Relaxed structures from a DFT study of InMe3 adsorbed on fluorinated bixbyite Y2O3(111), with 9.3 F per nm²

They can include metastable forms and reference structures, such as a clean host or a free molecule. Learned potentials proposed many of the starting structures, and made any amorphous part.

A slab (C3F18H9InO63Y48), relaxed in r2SCAN+rVV10 with the first 40 atoms held:
142
Lattice="14.9658 0 0 -7.4829 12.9608 0 0 0 29" pbc="T T F"
O -0.028 6.558 5
O -1.793 9.699 5
O 1.81 9.658 5.001
O 3.585 6.307 5.317
O -3.818 6.697 5.316
O 0.222 12.912 5.317
O 9.199 3.11 5.449
O 7.665 6.412 5.45
O 10.955 0.029 5.457
O 5.573 3.434 5.451
O 2.027 3.454 5.459
O 9.457 9.473 5.458
Y 7.277 2.026 5.811
Y 9.565 5.29 5.811
Y 5.596 5.64 5.811
Y -0.003 8.639 5.75
Y -1.866 5.791 5.893
Y 3.393 8.45 5.894
Y -1.538 11.675 5.894
Y 11.103 2.109 6.04
Y 3.754 2.286 6.041
Y 1.62 5.535 6.039
Y 7.582 8.562 6.041
Y -3.504 8.785 6.039
Y 1.873 11.597 6.039
Y 0.318 2.337 6.259
Y -5.621 11.512 6.259
Y 5.294 12.068 6.259
O 1.976 0.774 6.368
O 13.301 1.325 6.368
O 7.161 10.857 6.368
O 5.379 0.816 6.641
O 11.563 4.25 6.64
O 5.496 7.889 6.642
O -0.355 4.382 6.806
O 3.86 10.463 6.805
O -3.515 11.072 6.805
O -1.696 7.598 7.076
O 1.743 7.694 7.076
O -0.058 10.624 7.076
O 7.544 2.29 7.985
O 5.673 5.309 7.973
O 9.227 5.398 7.981
O 11.059 1.893 8.204
O 3.571 2.446 8.216
O 7.795 8.621 8.212
O 1.981 5.156 8.349
O 2.054 12.115 8.335
O 0.315 2.214 8.426
O -4.038 8.644 8.351
O -5.745 11.554 8.42
O 5.407 12.134 8.423
Y 11.037 4.18 8.828
Y 5.819 7.449 8.821
Y 2.059 0.866 8.854
Y 5.586 1.321 8.914
Y 13.177 1.357 8.858
Y 7.199 10.741 8.853
Y 0.017 4.367 9.017
Y -3.712 10.756 8.995
Y 3.691 10.784 8.992
Y 9.123 1.187 9.106
Y 3.933 4.464 9.135
Y 9.362 7.299 9.133
Y 7.483 4.316 9.154
Y 1.854 7.303 9.195
Y -2.104 7.697 9.196
Y 0.239 10.915 9.184
O -3.522 12.896 9.609
F -0.003 0.003 9.698
O 7.261 0.032 9.73
O -1.97 3.476 9.69
O -0.194 6.549 9.694
O 1.922 9.539 9.697
O 5.458 9.508 9.671
O -1.729 9.844 9.687
O 11.286 6.219 9.844
O 3.916 6.669 9.829
O 5.675 3.298 9.902
O 9.344 3.312 9.953
O 7.42 6.416 9.962
O 12.931 1.006 11.146
O 1.901 1.208 11.173
O 7.58 10.711 11.177
O 0.199 4.239 11.32
O -3.928 10.683 11.309
O 3.765 11.017 11.289
O 9.441 0.942 11.356
O 3.544 4.266 11.396
O 9.382 7.722 11.376
O 5.583 1.134 11.516
O 1.824 7.482 11.492
O -1.958 7.664 11.507
O 0.1 10.84 11.498
F 5.661 7.575 11.626
O 7.479 4.281 11.688
F 11.194 4.26 11.694
Y 3.739 0.02 11.807
Y 5.617 9.827 11.829
Y 0.009 0.081 11.904
Y -1.74 3.165 11.891
Y -0.062 6.475 11.937
Y 1.91 9.7 11.948
Y -1.845 9.797 11.934
Y 7.411 0.018 11.958
Y 5.528 3.235 12.044
Y 3.644 6.421 12.016
Y -3.74 6.565 12.03
Y 9.286 3.13 12.09
Y 7.554 6.427 12.093
Y 11.228 0.008 12.253
Y 9.316 9.757 12.257
Y 1.789 3.156 12.415
F -1.844 5.334 12.886
F 3.813 8.732 12.908
O -0.127 2.016 12.972
F -0.005 8.656 13.022
F -1.993 11.845 12.971
F 5.741 11.867 12.993
F -5.689 11.995 13.008
F 3.696 2.064 13.117
F 11.251 2.128 13.117
F 5.491 5.466 13.064
F 9.427 5.518 13.093
F 7.426 8.697 13.113
F 7.619 1.998 13.164
F 1.821 5.431 13.178
F -3.835 8.662 13.225
F 2.026 11.812 13.223
H 2.143 3.996 14.901
H 12.311 3.321 14.988
In -0.126 2.147 15.192
H -6.993 12.41 15.175
H 2.726 2.348 15.264
C 1.902 3.049 15.398
H -1.464 4.577 15.379
C -1.761 3.547 15.575
H 6.257 12.584 15.586
C 14.735 0.04 15.746
H 1.888 3.318 16.459
H 12.922 3.469 16.627
H 7.499 12.885 16.803

A slab (C3F18H9InO63Y48), relaxed in r2SCAN+rVV10 with the first 40 atoms held:
142
Lattice="14.9658 0 0 -7.4829 12.9608 0 0 0 29" pbc="T T F"
O -0.028 6.558 5
O -1.793 9.699 5
O 1.81 9.658 5.001
O 3.585 6.307 5.317
O -3.818 6.697 5.316
O 0.222 12.912 5.317
O 9.199 3.11 5.449
O 7.665 6.412 5.45
O 10.955 0.029 5.457
O 5.573 3.434 5.451
O 2.027 3.454 5.459
O 9.457 9.473 5.458
Y 7.277 2.026 5.811
Y 9.565 5.29 5.811
Y 5.596 5.64 5.811
Y -0.003 8.639 5.75
Y -1.866 5.791 5.893
Y 3.393 8.45 5.894
Y -1.538 11.675 5.894
Y 11.103 2.109 6.04
Y 3.754 2.286 6.041
Y 1.62 5.535 6.039
Y 7.582 8.562 6.041
Y -3.504 8.785 6.039
Y 1.873 11.597 6.039
Y 0.318 2.337 6.259
Y -5.621 11.512 6.259
Y 5.294 12.068 6.259
O 1.976 0.774 6.368
O 13.301 1.325 6.368
O 7.161 10.857 6.368
O 5.379 0.816 6.641
O 11.563 4.25 6.64
O 5.496 7.889 6.642
O -0.355 4.382 6.806
O 3.86 10.463 6.805
O -3.515 11.072 6.805
O -1.696 7.598 7.076
O 1.743 7.694 7.076
O -0.058 10.624 7.076
O 7.544 2.29 7.985
O 5.673 5.309 7.973
O 9.227 5.398 7.981
O 11.059 1.893 8.204
O 3.571 2.446 8.216
O 7.795 8.621 8.212
O 1.981 5.156 8.349
O 2.054 12.115 8.335
O 0.316 2.214 8.426
O -4.038 8.644 8.351
O -5.745 11.554 8.42
O 5.407 12.134 8.423
Y 11.037 4.18 8.828
Y 5.819 7.449 8.821
Y 2.059 0.866 8.854
Y 5.586 1.321 8.914
Y 13.177 1.357 8.858
Y 7.199 10.741 8.853
Y 0.017 4.367 9.017
Y -3.712 10.756 8.995
Y 3.691 10.784 8.992
Y 9.123 1.187 9.106
Y 3.934 4.464 9.135
Y 9.362 7.299 9.133
Y 7.483 4.316 9.155
Y 1.855 7.303 9.195
Y -2.104 7.697 9.197
Y 0.239 10.915 9.184
O -3.522 12.896 9.609
F -0.003 0.003 9.698
O 7.261 0.032 9.73
O -1.97 3.476 9.69
O -0.194 6.549 9.694
O 1.922 9.539 9.697
O 5.458 9.508 9.671
O -1.728 9.844 9.686
O 11.286 6.219 9.844
O 3.916 6.669 9.829
O 5.675 3.298 9.902
O 9.344 3.312 9.953
O 7.42 6.416 9.962
O 12.931 1.006 11.146
O 1.901 1.208 11.173
O 7.581 10.711 11.177
O 0.199 4.239 11.32
O -3.927 10.683 11.309
O 3.765 11.017 11.289
O 9.441 0.942 11.357
O 3.544 4.266 11.396
O 9.383 7.722 11.376
O 5.583 1.134 11.516
O 1.824 7.482 11.492
O -1.958 7.664 11.507
O 0.1 10.84 11.498
F 5.661 7.575 11.625
O 7.479 4.281 11.688
F 11.195 4.259 11.694
Y 3.739 0.02 11.807
Y 5.617 9.827 11.829
Y 0.01 0.081 11.903
Y -1.74 3.164 11.891
Y -0.062 6.475 11.937
Y 1.91 9.7 11.948
Y -1.845 9.797 11.934
Y 7.411 0.018 11.958
Y 5.528 3.235 12.044
Y 3.644 6.421 12.016
Y -3.74 6.564 12.03
Y 9.286 3.13 12.091
Y 7.554 6.427 12.093
Y 11.228 0.008 12.253
Y 9.317 9.757 12.257
Y 1.789 3.156 12.415
F -1.843 5.335 12.885
F 3.813 8.732 12.908
O -0.126 2.015 12.972
F -0.005 8.656 13.022
F -1.993 11.845 12.971
F 5.741 11.867 12.994
F -5.689 11.995 13.008
F 3.696 2.063 13.117
F 11.251 2.128 13.117
F 5.492 5.467 13.064
F 9.427 5.518 13.093
F 7.426 8.697 13.113
F 7.619 1.998 13.164
F 1.821 5.432 13.178
F -3.835 8.662 13.225
F 2.026 11.812 13.223
H 2.146 3.997 14.897
H 12.314 3.324 14.98
In -0.124 2.148 15.192
H -7.001 12.41 15.164
H 2.728 2.349 15.262
C 1.905 3.051 15.395
H -1.462 4.578 15.379
C -1.76 3.547 15.572
H 6.259 12.59 15.614
C 14.742 0.042 15.75
H 1.891 3.321 16.456
H 12.919 3.468 16.622
H -7.435 12.888 16.801

A slab (C3F18H9InO63Y48), relaxed in r2SCAN+rVV10 with the first 40 atoms held:
142
Lattice="14.9658 0 0 -7.4829 12.9608 0 0 0 29" pbc="T T F"
O -0.028 6.558 5
O -1.793 9.699 5
O 1.81 9.658 5.001
O 3.585 6.307 5.317
O -3.818 6.697 5.316
O 0.222 12.912 5.317
O 9.199 3.11 5.449
O 7.665 6.412 5.45
O 10.955 0.029 5.457
O 5.573 3.434 5.451
O 2.027 3.454 5.459
O 9.457 9.473 5.458
Y 7.277 2.026 5.811
Y 9.565 5.29 5.811
Y 5.596 5.64 5.811
Y -0.003 8.639 5.75
Y -1.866 5.791 5.893
Y 3.393 8.45 5.894
Y -1.538 11.675 5.894
Y 11.103 2.109 6.04
Y 3.754 2.286 6.041
Y 1.62 5.535 6.039
Y 7.582 8.562 6.041
Y -3.504 8.785 6.039
Y 1.873 11.597 6.039
Y 0.318 2.337 6.259
Y -5.621 11.512 6.259
Y 5.294 12.068 6.259
O 1.976 0.774 6.368
O 13.301 1.325 6.368
O 7.161 10.857 6.368
O 5.379 0.816 6.641
O 11.563 4.25 6.64
O 5.496 7.889 6.642
O -0.355 4.382 6.806
O 3.86 10.463 6.805
O -3.515 11.072 6.805
O -1.696 7.598 7.076
O 1.743 7.694 7.076
O -0.058 10.624 7.076
O 7.544 2.29 7.985
O 5.673 5.309 7.973
O 9.228 5.398 7.981
O 11.059 1.894 8.204
O 3.571 2.447 8.216
O 7.795 8.621 8.212
O 1.981 5.156 8.349
O 2.054 12.116 8.335
O 0.316 2.214 8.426
O -4.038 8.644 8.351
O -5.745 11.554 8.42
O 5.407 12.135 8.423
Y 11.038 4.181 8.828
Y 5.819 7.449 8.821
Y 2.059 0.867 8.854
Y 5.586 1.321 8.914
Y 13.177 1.357 8.858
Y 7.199 10.741 8.853
Y 0.017 4.367 9.017
Y -3.712 10.756 8.995
Y 3.692 10.784 8.992
Y 9.123 1.187 9.106
Y 3.934 4.464 9.135
Y 9.362 7.299 9.133
Y 7.483 4.316 9.154
Y 1.855 7.304 9.195
Y -2.104 7.698 9.196
Y 0.239 10.915 9.184
O -3.522 12.897 9.609
F -0.002 0.004 9.698
O 7.261 0.032 9.73
O -1.97 3.477 9.69
O -0.194 6.549 9.694
O 1.923 9.539 9.697
O 5.458 9.508 9.671
O -1.728 9.845 9.686
O 11.286 6.22 9.844
O 3.916 6.669 9.829
O 5.675 3.298 9.902
O 9.345 3.312 9.953
O 7.42 6.416 9.962
O 12.932 1.007 11.146
O 1.901 1.209 11.173
O 7.581 10.711 11.177
O 0.199 4.24 11.32
O -3.927 10.683 11.309
O 3.765 11.018 11.289
O 9.442 0.942 11.357
O 3.544 4.266 11.396
O 9.383 7.723 11.376
O 5.584 1.135 11.515
O 1.824 7.483 11.492
O -1.958 7.665 11.506
O 0.1 10.841 11.498
F 5.662 7.575 11.625
O 7.48 4.281 11.688
F 11.195 4.26 11.694
Y 3.74 0.02 11.807
Y 5.618 9.827 11.828
Y 0.011 0.082 11.904
Y -1.739 3.165 11.891
Y -0.062 6.476 11.937
Y 1.91 9.701 11.948
Y -1.845 9.797 11.934
Y 7.412 0.019 11.958
Y 5.528 3.235 12.043
Y 3.644 6.422 12.016
Y -3.74 6.565 12.03
Y 9.286 3.13 12.091
Y 7.554 6.427 12.093
Y 11.229 0.009 12.253
Y 9.317 9.758 12.257
Y 1.79 3.157 12.415
F -1.843 5.335 12.885
F 3.814 8.732 12.908
O -0.125 2.016 12.974
F -0.004 8.656 13.022
F -1.993 11.845 12.971
F 5.742 11.868 12.994
F -5.689 11.996 13.007
F 3.697 2.063 13.116
F 11.253 2.129 13.117
F 5.492 5.467 13.064
F 9.427 5.518 13.093
F 7.426 8.697 13.113
F 7.62 1.998 13.164
F 1.821 5.434 13.176
F -3.835 8.662 13.225
F 2.026 11.812 13.222
H 2.154 4.008 14.898
H 12.317 3.319 15
In -0.115 2.155 15.193
H -6.925 12.436 15.217
H 2.737 2.359 15.258
C 1.913 3.059 15.392
H -1.458 4.583 15.362
C -1.75 3.555 15.575
H 6.304 12.57 15.551
C 14.764 0.049 15.753
H 1.899 3.325 16.454
H 12.945 3.492 16.632
H 7.484 12.904 16.821

A slab (C3F18H9InO63Y48), relaxed in r2SCAN+rVV10 with the first 40 atoms held:
142
Lattice="14.9658 0 0 -7.4829 12.9608 0 0 0 29" pbc="T T F"
O -0.028 6.558 5
O -1.793 9.699 5
O 1.81 9.658 5.001
O 3.585 6.307 5.317
O -3.818 6.697 5.316
O 0.222 12.912 5.317
O 9.199 3.11 5.449
O 7.665 6.412 5.45
O 10.955 0.029 5.457
O 5.573 3.434 5.451
O 2.027 3.454 5.459
O 9.457 9.473 5.458
Y 7.277 2.026 5.811
Y 9.565 5.29 5.811
Y 5.596 5.64 5.811
Y -0.003 8.639 5.75
Y -1.866 5.791 5.893
Y 3.393 8.45 5.894
Y -1.538 11.675 5.894
Y 11.103 2.109 6.04
Y 3.754 2.286 6.041
Y 1.62 5.535 6.039
Y 7.582 8.562 6.041
Y -3.504 8.785 6.039
Y 1.873 11.597 6.039
Y 0.318 2.337 6.259
Y -5.621 11.512 6.259
Y 5.294 12.068 6.259
O 1.976 0.774 6.368
O 13.301 1.325 6.368
O 7.161 10.857 6.368
O 5.379 0.816 6.641
O 11.563 4.25 6.64
O 5.496 7.889 6.642
O -0.355 4.382 6.806
O 3.86 10.463 6.805
O -3.515 11.072 6.805
O -1.696 7.598 7.076
O 1.743 7.694 7.076
O -0.058 10.624 7.076
O 7.547 2.282 7.984
O 5.677 5.309 7.97
O 9.227 5.395 7.98
O 11.059 1.891 8.205
O 3.572 2.445 8.213
O 7.794 8.621 8.21
O 1.979 5.156 8.348
O -4.038 8.65 8.35
O 2.05 12.112 8.337
O 0.318 2.216 8.427
O -5.744 11.556 8.419
O 5.406 12.134 8.423
Y 2.063 0.864 8.847
Y 11.036 4.179 8.832
Y 5.818 7.448 8.819
Y 5.589 1.318 8.91
Y 13.177 1.355 8.86
Y 7.199 10.739 8.851
Y 0.009 4.373 9.008
Y -3.712 10.759 8.997
Y 3.691 10.789 8.998
Y 9.127 1.183 9.117
Y 3.938 4.465 9.123
Y 9.362 7.299 9.127
Y 7.483 4.312 9.152
Y 1.855 7.302 9.199
Y -2.103 7.703 9.194
Y 0.239 10.917 9.189
O -3.518 12.898 9.616
F -0.003 0.005 9.695
O 7.261 0.035 9.746
O -1.969 3.47 9.687
O -0.195 6.554 9.695
O 1.923 9.535 9.71
O 5.453 9.507 9.666
O -1.729 9.85 9.689
O 11.289 6.227 9.83
O 3.915 6.67 9.826
O 5.678 3.29 9.898
O 9.339 3.305 9.949
O 7.421 6.414 9.958
O 12.935 1.003 11.16
O 1.906 1.204 11.16
O 7.59 10.697 11.157
O 0.19 4.249 11.305
O -3.927 10.69 11.313
O 3.767 11.028 11.301
O 9.458 0.937 11.374
O 3.547 4.265 11.364
O 9.38 7.719 11.37
O 5.574 1.134 11.549
O 1.819 7.458 11.512
O -1.957 7.665 11.504
O 0.101 10.84 11.502
F 11.187 4.269 11.644
F 5.663 7.564 11.624
O 7.478 4.282 11.684
Y 3.738 0.017 11.818
Y 5.621 9.819 11.82
Y 0.009 0.086 11.899
Y -1.743 3.161 11.889
Y -0.076 6.473 11.94
Y -1.845 9.798 11.938
Y 7.417 0.018 11.973
Y 5.527 3.238 12.043
Y 3.645 6.408 12.017
Y -3.743 6.565 12.018
Y 1.911 9.698 11.957
Y 9.29 3.132 12.087
Y 7.557 6.425 12.088
Y 11.241 0.007 12.301
Y 1.786 3.153 12.344
Y 9.314 9.756 12.25
F -1.872 5.328 12.861
F 3.817 8.725 12.899
O -0.106 2.026 12.986
F -0.007 8.654 13.02
F -1.993 11.838 12.978
F 5.784 11.835 12.964
F -5.711 11.988 13.01
F 3.664 2.125 13.147
F 11.268 2.186 13.093
F 5.486 5.455 13.066
F 9.434 5.511 13.088
F 7.425 8.697 13.11
F 7.629 2.003 13.165
F 1.864 5.342 13.216
F -3.836 8.659 13.216
F 2.018 11.806 13.229
H 12.13 0.91 14.95
H -0.113 4.794 15.035
H 1.997 0.493 15.178
In -0.326 2.017 15.246
H -1.825 4.393 15.258
H 5.777 12.528 15.304
C 12.994 0.595 15.545
H 2.469 2.171 15.481
C -0.809 4.134 15.559
C 1.724 1.406 15.711
H 12.675 0.627 16.59
H -0.715 4.346 16.627
H 1.797 1.201 16.781
